Calculated properties

| crystal | space group | system | method | remark | result |
|---|---|---|---|---|---|
| Si(100)-(2×1) surface made up of H–Si–Si–OH dimers with all OH groups on one side of the row | - | gain peak (mostly the antisymmetric C-H stretch of CH3 bonded to Si) in the infrared difference spectrum (after less before, reacting groups only, field normal to the surface, 20 cm-1 line width) of the step O-H* + SiMe3(NMe2) → O-SiMe3* + HNMe2, in-plane cell area of 1.2 nm² | r2SCAN+rVV10 | not checked against measurements; the product may have lower forms | per-cell gain in infrared absorption intensity, given as that of one equally tall line 16 km/mol |
| isolated Sn adatom on the bare ZrN(100) surface | - | unreacted with the surface | r2SCAN+rVV10 | this method missed its lab check | atomic binding energy to the surface, referenced to the atom in vacuum (positive if bound) 3.89 eV |
| monoclinic HfO2 | P21/c | Al on Hf's site next to Nb on Hf's site, charge -1, spin 1/2, about C1 symmetry, nucleus: O with 1 Al at 2.10 Å, 2 Hf at 2.15 to 2.35 Å and 1 Nb at 2.24 Å, 2.24 Å from the atom with the most spin | r2SCAN on HSE06 geometries | - | net spin within the atom's Voronoi cell 0.024 electrons |
| gas-phase reaction Ru(cyclo[CHCHCHCHN])(EtCp) + Si(NH2)4 → Ru(cyclo[CHCHCHCHN])(NH2) + Si(NH2)3(cyclo[C(CH2CH3)CHCHCHCH]) | - | second reactant: a molecular model of an amino group; surface modeled: silicon nitride | transition-state theory with Eckart tunneling on ωB97M-V//ωB97X-D3(BJ) | not checked against measurements | log10 rate constant (cm3 molecule-1 s-1, 100 °C, high-P limit) -57.7; log10 rate constant (cm3 molecule-1 s-1, 200 °C, high-P limit) -47.3; log10 rate constant (cm3 molecule-1 s-1, 300 °C, high-P limit) -41.6; log10 rate constant (cm3 molecule-1 s-1, 400 °C, high-P limit) -37.8 |
| rhombohedral ZnInGaO4 | R3m | O vacancy, 1×10^20 uncharged defects per cm³ at oxygen positions with 1 Ga and 3 Zn in the first shell, ordered lattice | HSE06 (partly with r2SCAN force constants) + T-matrix and Boltzmann transport | the same calculation in r2SCAN missed its lab check; the real, disordered material conducts heat much less well; a lower structure may have been missed; this charge state may not be the stable one | ⟨τph-def⁻¹⟩ at 0.5 THz 0.032 ns⁻¹; ⟨τph-def⁻¹⟩ at 1 THz 0.57 ns⁻¹; ⟨τph-def⁻¹⟩ at 1.5 THz 3.7 ns⁻¹; ⟨τph-def⁻¹⟩ at 2 THz 31 ns⁻¹ |
| gas-phase protolysis MnCp2 + CH3CH2OH → Mn(CH3CH2O)Cp + CpH | - | - | ωB97M-V//ωB97X-D3(BJ) | this method missed its lab check on activation energies; the saddle lies below the separated products; a ground state's spin is unsure | activation enthalpy at 298 K (from separated reactants, sextet path) 27.6 kJ/mol |
| the reactant complex of the gas-phase abstraction Rh(EtCp)(cod) + H → Rh(cyclo[C(CHCH3)CHCHCHCH])(cod) + H2 | - | doublet; cod: 1,5-cyclooctadiene | ωB97X-D3(BJ) | - | S − ΣS(free reactants) at 298 K, 1 bar -83.4 J/(mol K); Rh–H bond length (additional bond between the reactants) 1.56 Å; Mayer bond index of the additional Rh–H bond joining the two reactants 0.84; Σq_Hirshfeld (atoms of reactant 1) 0.09 e; sum of atomic spin populations over the first reactant 1.00 |
| a-InGaZnO (In:Ga:Zn = 1:1:2) | - | Zn atom (bonded to 4 O; 2.88 Å from the defect) at interstitial H (charge +1; as a hydroxyl; nearest metals In at 2.7 Å, In at 2.8 Å, Zn at 2.9 Å, Zn at 2.9 Å and Ga at 3.1 Å) | r²SCAN | not checked against measurements; a learned potential made the glass; without the cell's charged background, about 0.2 eV higher per unit of positive charge; with the core hole its sign may differ | initial-state contribution to the Zn 1s binding energy shift from the average over Zn atoms in the defect-free film 0.40 eV; ΔEB(Zn 1s, initial state) with respect to the same site in the defect-free cell 0.01 eV |
| 3C-SiC | - | point defect Re_C, q = +1, spin moment 2 μB, Re relaxed off-site, defect density 1e20 cm⁻³, without phonon-carrier scattering | r2SCAN + T-matrix and Boltzmann transport | this method missed its lab check on dopants that give free carriers; the defect's scattering is probably a little low; leaves out scattering by the defect's spin or reorientation | decrease in the lattice contribution to the thermal conductivity at room temperature 73 %; excess thermal resistivity at room temperature 5.4 m K/kW |
| amorphous InZnO_x (In/Zn = 2/1) | - | O atom (bonded to 4 In at 2.08 to 2.37 Å), quenched structure 3, no defects | HSE06 on r2SCAN geometries | such values missed their lab check; a learned potential made the glass | C_Q(¹⁷O) -2.51 MHz |
| triclinic Ge4Se3S | P-1 | point defect Mn_i, atomically ordered alloy | HSE | a lower state may be missing; a further charge may be stable; this method missed its lab check | highest stable charge state 2 e; lowest thermodynamically stable charge state 0.00 e |
| reaction of H3PO4 with Si(OH)3–OSi(OH)3 (model compound for SiO2) that cleaves the Si–O linkage in aqueous solution | - | 1 M etchant, 2 more waters treated explicitly, associative channel | r2SCAN-D4/SMD//B3LYP-D4 | this method missed its lab check | free energy of the product complex with respect to the isolated reactants at 25 °C 7.0 kJ/mol |
| sapphire (Al2O3) | - | v_O-C_Al, overall spin moment 1 μB when the defect charge is +2, 0 μB when it is +1 | DD-r2SCAN | one charge is never the lowest (negative U); a lower electronic state was found; such values missed their lab check | Franck–Condon relaxation energy in charge state +2 after a vertical transition from charge state +1 2.65 eV; Franck–Condon relaxation energy in charge state +1 after a vertical transition from charge state +2 3.53 eV |
| the reaction AlI3* → AlI2* + I* on Al/Ni-terminated NiAl(110) precovered with 1.2 iPr-dad per nm² | - | 1.64 nm² cell, iPr-dad: 1,4-diisopropyl-1,4-diazabutadiene | optB88-vdW//rev-vdW-DF2 | the same calculation in rev-vdW-DF2 missed its lab check on clean surfaces' barriers; an earlier saddle may be higher | TS energy vs. gas-phase reactant -2.33 eV |
| α-cristobalite SiO2(101) with 4.9 single silanols per nm² | - | band of the antisymmetric C-H stretch of CH3 bonded to N (the higher in wavenumber of 2 such; 4 modes per cell) at the reacting site after the step O-SiMe3* + SiH(NMe2)3 → O-SiH(NMe2)2* + SiMe3(NMe2) (earlier: SiMe3(NMe2) binds at O-H and loses NMe2 as HNMe2), 1.6 nm² cell | rev-vdW-DF2 | not checked against measurements; the product may have lower forms | infrared intensity I⊥ (per cell, field perpendicular to the surface plane) 5.7 km/mol |
| wurtzite ZnO | P63mc | point defect N_i, charge 0, spin 1/2, about Cs symmetry, nucleus: N with 1 O at 1.36 Å and 2 Zn at 1.93 to 1.94 Å, part of the defect and with the most spin | HSE | - | nitrogen-14 hyperfine interaction tensor eigenvalue closest to zero -5.41 MHz; ¹⁴N principal hyperfine coupling constant (middle by magnitude) -7.98 MHz; largest-magnitude principal value of the ¹⁴N hyperfine tensor 108 MHz; core spin-polarisation contribution to the ¹⁴N Fermi contact term -38.4 MHz |
| cubic CaF2 | Fm-3m | point defect Cl_i | DD-RSH-CAM | a lower state may be missing; the guest may have taken a host atom's site; a further charge may be stable; the carriers may be the host's own; a charge may not be stable; this method missed its lab check | highest stable charge state 3 e |
| a 6-atom Zn cluster on a free monolayer of MoS2, with one top S in 16 missing | - | lowest form found, unreacted with the surface | r2SCAN+rVV10 | this method missed its lab check; a larger cell may hold a lower, longer shape | E_form per atom (vs. bulk metal) 0.73 eV; cluster binding energy per atom with respect to atoms in vacuum (> 0 if bound) 0.95 eV |
| reaction Ru(CH2CHCHCH2)(PhEt)* → Ru(PhEt)* + CH2CHCHCH2* on Ru(10-15) precovered with 5.9 NH per nm² | - | 1.69 nm² cell, PhEt: ethylbenzene | rev-vdW-DF2 | the layer rearranges into a higher form than its reference, and a lower one may exist; the search may have missed a lower arrangement of the layer | length of the breaking Ru-C bond in the transition state 2.96 Å; magnitude of the TS imaginary frequency with the slab atoms held fixed 67 1/cm; net charge on the adsorbate at the saddle point (Bader partitioning) -0.72 e; zero-point energy correction to the forward activation energy -0.03 eV |
| amorphous InGaO_x (In/Ga = 1/2) | - | Ga atom (neighbours O at 1.82, 1.86 and 1.86 Å; H at 1.61 Å; nearest metal Ga at 3.02 Å; 1.61 Å from the defect) at an O vacancy holding one H (charge -1; as H on metal; the missing O was bonded to 3 Ga; nearest metals Ga at 1.9 Å, Ga at 2.1 Å, Ga at 2.4 Å, Ga at 2.7 Å and Ga at 3.4 Å) | r²SCAN | such values missed their lab check; a learned potential made the glass; it may ionize in a larger cell; metals trap two of the electrons, and in HSE06 such forms are almost never as stable as charge +1 | NQCC C_Q for Ga-71 12.3 MHz; electric-field-gradient (EFG) asymmetry η 0.79 |
| amorphous GaZnO_x (Ga/Zn = 1/2) | - | Zn atom (bonded to 4 O; 3.91 Å from the defect) (the lower in coupling of 2 such) at an O vacancy (charge +2; the missing O was bonded to 1 Ga and 3 Zn; nearest metals Ga at 2.1 Å, Zn at 2.3 Å, Zn at 2.4 Å, Zn at 2.5 Å and Zn at 3.2 Å) | HSE06 on r2SCAN geometries | such values missed their lab check; a learned potential made the glass | nuclear quadrupole coupling constant C_Q of ⁶⁷Zn -9.5 MHz |
| O vacancy in amorphous In–Sn–O with a cation ratio In:Sn of 5:1 | - | average of 5 O sites with 4 nearest-neighbor In | HSE | a learned potential made the glass; probably too shallow; leaves out levels buried in the valence band; some of its traps are shallow in r2SCAN, and may ionise in a larger cell | EKS − E_CBM for the filled defect level, q = 0 -0.41 eV |
| rock-salt MgO | - | v_Mg-B_Mg, charge 0, spin 1/2, about Cs symmetry, nucleus: Mg with 6 O at 2.00 to 2.23 Å, 2.23 Å from the atom with the most spin | DD-PBE0 on HSE06 geometries | HSE06, which gave the structure, may spread the hole too far; the isotropic part lacks core polarization | isotropic part of the ²⁵Mg hyperfine tensor 5.43 MHz; axial component b of the ²⁵Mg hyperfine tensor (A∥ = A_iso + 2b) -0.93 MHz |
| reaction Al(C2H5)2(dmap)* → Al(C2H5)(dmap)* + C2H5* on Al-terminated Ni2Al3(10-11) | - | dmap: 1-dimethylamino-2-propoxide | harmonic transition-state theory on r2SCAN+rVV10//rev-vdW-DF2 | the same calculation in rev-vdW-DF2 missed its lab check on barriers; no saddle was found on the path | log10 k_fwd (s⁻¹) at 200 °C 8.6; log10 k_fwd (s⁻¹) at 300 °C 9.5; log10 k_fwd (s⁻¹) at 400 °C 10.0; log10 kb (s⁻¹ per site, unit coverages) at 300 °C 3.7; log10 γ at 300 °C, γ = reaction probability per gas-surface collision 0.0 |